{"compound": "Hf6CrAl2", "space_group": "P-62m", "method": "DFT (r2SCAN)", "number of electrons in occupied 5d states per Hf atom": 3.0, "Hf 5d-band center vs. EF (occupied states) [eV]": -1.59, "number of electrons in occupied 3d states per Cr atom": 5.1, "Cr 3d-band center vs. EF (occupied states) [eV]": -1.98, "number of electrons in occupied 3p states per Al atom": 2.4, "Al 3p-band center vs. EF (occupied states) [eV]": -2.30}
{"compound": "europium manganese aluminum sulfide (Eu3MnAlS7)", "space_group": "P63", "method": "DFT (r2SCAN)", "number of electrons in occupied 3p states per S atom": 4.7, "S 3p-band center vs. EF (occupied states) [eV]": -2.58}
{"compound": "LaS2H2Br", "space_group": "P21/m", "method": "DFT (r2SCAN)", "number of electrons in occupied 5d states per La atom": 1.6, "number of electrons in occupied 4f states per La atom": 0.2, "occupied La 4f band center relative to the valence band maximum [eV]": -1.48, "number of electrons in occupied 1s states per H atom": 0.5, "occupied H 1s band center relative to the valence band maximum [eV]": -4.76, "number of electrons in occupied 3p states per S atom": 4.6}
{"compound": "intermetallic Cu6ZnGa3", "space_group": "P21/m", "method": "DFT (r2SCAN)", "number of electrons in occupied 4p states per Ga atom": 2.7, "Ga 4p-band center vs. EF (occupied states) [eV]": -4.31}
{"compound": "gold zinc germanide (Au6ZnGe)", "space_group": "I4/mmm", "method": "DFT (r2SCAN)", "number of electrons in occupied 4p states per Ge atom": 2.8, "Ge 4p-band center vs. EF (occupied states) [eV]": -4.22}
{"compound": "barium titanium arsenide (BaTi2As2)", "space_group": "I4/mmm", "method": "DFT (r2SCAN)", "number of electrons in occupied 4p states per As atom": 4.3, "As 4p-band center vs. EF (occupied states) [eV]": -3.14}
{"compound": "intermetallic Ba2RhPtGa6", "space_group": "R-3m", "method": "DFT (r2SCAN)", "number of electrons in occupied 4s states per Ga atom": 1.2, "Ga 4s-band center vs. EF (occupied states) [eV]": -6.52, "number of electrons in occupied 4p states per Ga atom": 2.3, "Ga 4p-band center vs. EF (occupied states) [eV]": -3.16}
{"compound": "scandium indium germanide (Sc2InGe2)", "space_group": "P4/mbm", "method": "DFT (r2SCAN)", "number of electrons in occupied 4s states per Ge atom": 1.3, "Ge 4s-band center vs. EF (occupied states) [eV]": -9.37, "number of electrons in occupied 4p states per Ge atom": 3.1, "Ge 4p-band center vs. EF (occupied states) [eV]": -3.59}
{"compound": "YSc3Pd2", "space_group": "Pmc21", "method": "DFT (r2SCAN)", "number of electrons in occupied 4d states per Y atom": 2.1, "Y 4d-band center vs. EF (occupied states) [eV]": -1.67, "number of electrons in occupied 3d states per Sc atom": 1.8, "Sc 3d-band center vs. EF (occupied states) [eV]": -1.47, "number of electrons in occupied 4d states per Pd atom": 9.2, "Pd 4d-band center vs. EF (occupied states) [eV]": -3.65}
{"compound": "Cu3Si", "space_group": "Fm-3m", "method": "DFT (r2SCAN)", "number of electrons in occupied 3d states per Cu atom": 9.7, "Cu 3d-band center vs. EF (occupied states) [eV]": -3.84, "number of electrons in occupied 3p states per Si atom": 3.6, "Si 3p-band center vs. EF (occupied states) [eV]": -4.66}
{"compound": "Hf2MoO12P2", "space_group": "Pbcn", "method": "DFT (r2SCAN)", "number of electrons in occupied 2p states per O atom": 4.9, "occupied O 2p band center relative to the valence band maximum [eV]": -2.52}
{"compound": "potassium magnesium hafnium sulfide (K2MgHfS4)", "space_group": "P2/m", "method": "DFT (r2SCAN)", "number of electrons in occupied 3p states per K atom": 6.0, "occupied K 3p band center relative to the valence band maximum [eV]": -13.25, "number of electrons in occupied 5d states per Hf atom": 2.5, "number of electrons in occupied 3p states per S atom": 5.1, "occupied S 3p band center relative to the valence band maximum [eV]": -1.85}
{"compound": "intermetallic Ca2Pt3AuGa4", "space_group": "P-4m2", "method": "DFT (r2SCAN)", "number of electrons in occupied 5d states per Pt atom": 9.1, "Pt 5d-band center vs. EF (occupied states) [eV]": -3.58, "number of electrons in occupied 5d states per Au atom": 9.6, "Au 5d-band center vs. EF (occupied states) [eV]": -5.31, "number of electrons in occupied 4s states per Ga atom": 1.3, "Ga 4s-band center vs. EF (occupied states) [eV]": -6.82}
{"compound": "lithium nickel ruthenium oxide (Li4NiRuO6)", "space_group": "C2", "method": "r2SCAN+U", "number of electrons in occupied 3d states per Ni atom": 8.1, "occupied Ni 3d band center relative to the valence band maximum [eV]": -3.39, "number of electrons in occupied 4d states per Ru atom": 5.6, "occupied Ru 4d band center relative to the valence band maximum [eV]": -4.27, "number of electrons in occupied 2p states per O atom": 5.1, "occupied O 2p band center relative to the valence band maximum [eV]": -2.98}
{"compound": "copper gallium oxide (CuGa2O4)", "space_group": "I41/amd", "method": "r2SCAN+U", "number of electrons in occupied 3d states per Cu atom": 9.1, "occupied Cu 3d band center relative to the valence band maximum [eV]": -3.36, "number of electrons in occupied 4s states per Ga atom": 0.5, "occupied Ga 4s band center relative to the valence band maximum [eV]": -5.72, "number of electrons in occupied 4p states per Ga atom": 0.7, "occupied Ga 4p band center relative to the valence band maximum [eV]": -3.71}
{"compound": "Li7SbAs4", "space_group": "C2/c", "method": "DFT (r2SCAN)", "number of electrons in occupied 5s states per Sb atom": 1.4, "occupied Sb 5s band center relative to the valence band maximum [eV]": -10.21, "number of electrons in occupied 5p states per Sb atom": 2.9, "number of electrons in occupied 4s states per As atom": 1.7, "occupied As 4s band center relative to the valence band maximum [eV]": -9.89, "number of electrons in occupied 4p states per As atom": 4.5}
{"compound": "Dion–Jacobson Nb2PrRbO7", "space_group": "Imma", "method": "DFT (r2SCAN)", "number of electrons in occupied 4p states per Rb atom": 6.0, "occupied Rb 4p band center relative to the valence band maximum [eV]": -8.88, "number of electrons in occupied 5d states per Pr atom": 1.2, "occupied Pr 5d band center relative to the valence band maximum [eV]": -2.50, "number of electrons in occupied 4d states per Nb atom": 2.5, "occupied Nb 4d band center relative to the valence band maximum [eV]": -3.55}
{"compound": "scandium rhodium arsenide (Sc3Rh7As4)", "space_group": "C2/m", "method": "DFT (r2SCAN)", "number of electrons in occupied 3d states per Sc atom": 1.8, "Sc 3d-band center vs. EF (occupied states) [eV]": -2.54, "number of electrons in occupied 4d states per Rh atom": 8.3, "Rh 4d-band center vs. EF (occupied states) [eV]": -2.97, "number of electrons in occupied 4s states per As atom": 1.5, "As 4s-band center vs. EF (occupied states) [eV]": -12.65}
{"compound": "AgNa4At5", "space_group": "R-3m", "method": "r2SCAN+rVV10", "number of electrons in occupied 4d states per Ag atom": 10, "occupied Ag 4d band center relative to the valence band maximum [eV]": -2.78, "number of electrons in occupied 6p states per At atom": 5.6, "occupied At 6p band center relative to the valence band maximum [eV]": -1.60}
{"compound": "intermetallic Au2Zn4Sn", "space_group": "P42/mnm", "method": "DFT (r2SCAN)", "number of electrons in occupied 5p states per Sn atom": 2.9, "Sn 5p-band center vs. EF (occupied states) [eV]": -3.26}
{"compound": "platinum gold silicide (Pt2AuSi4)", "space_group": "R-3m", "method": "DFT (r2SCAN)", "number of electrons in occupied 5d states per Pt atom": 8.9, "Pt 5d-band center vs. EF (occupied states) [eV]": -5.30, "number of electrons in occupied 5d states per Au atom": 9.5, "Au 5d-band center vs. EF (occupied states) [eV]": -5.29, "number of electrons in occupied 3p states per Si atom": 2.7, "Si 3p-band center vs. EF (occupied states) [eV]": -4.56}
{"compound": "MnGeF6", "space_group": "Fm-3m", "method": "r2SCAN+U", "number of electrons in occupied 2p states per F atom": 5.6, "occupied F 2p band center relative to the valence band maximum [eV]": -4.22}
{"compound": "sodium cadmium chloride (Na2CdCl4)", "space_group": "Pbam", "method": "DFT (r2SCAN)", "number of electrons in occupied 4d states per Cd atom": 10, "occupied Cd 4d band center relative to the valence band maximum [eV]": -6.31, "number of electrons in occupied 3p states per Cl atom": 5.7, "occupied Cl 3p band center relative to the valence band maximum [eV]": -1.20}
{"compound": "Hf5In3", "space_group": "P4/mmm", "method": "DFT (r2SCAN)", "number of electrons in occupied 5d states per Hf atom": 3.0, "Hf 5d-band center vs. EF (occupied states) [eV]": -1.81, "number of electrons in occupied 5s states per In atom": 1.0, "In 5s-band center vs. EF (occupied states) [eV]": -6.27, "number of electrons in occupied 5p states per In atom": 2.3, "In 5p-band center vs. EF (occupied states) [eV]": -3.06}